Formula	Symmetry	Method	Result
Sr4Ce3PuN8	R-3m, #166	r2SCAN meta-GGA	number of electrons in occupied 5f states per Pu atom 4.9; occupied Pu 5f band center relative to the valence band maximum -1.17 eV; number of electrons in occupied 2p states per N atom 4.2; occupied N 2p band center relative to the valence band maximum -1.85 eV
La3TiSe6	Cmc21, #36	r2SCAN+rVV10	number of electrons in occupied 5d states per La atom 1.7; number of electrons in occupied 4f states per La atom 0.2; occupied La 4f band center relative to the valence band maximum -2.39 eV; number of electrons in occupied 3d states per Ti atom 2.6; occupied Ti 3d band center relative to the valence band maximum -2.36 eV; number of electrons in occupied 4p states per Se atom 4.6
ordered BaTe0.5S0.5	R3m, #160	r2SCAN+rVV10	number of electrons in occupied 5p states per Ba atom 6.0; occupied Ba 5p band center relative to the valence band maximum -12.55 eV; number of electrons in occupied 5s states per Te atom 1.9; occupied Te 5s band center relative to the valence band maximum -9.14 eV; number of electrons in occupied 5p states per Te atom 5.4; occupied Te 5p band center relative to the valence band maximum -0.81 eV
Li3PaPu2Se6	C2/m	r2SCAN meta-GGA	number of electrons in occupied 4p states per Se atom 4.6; Se 4p-band center vs. EF (occupied states) -3.68 eV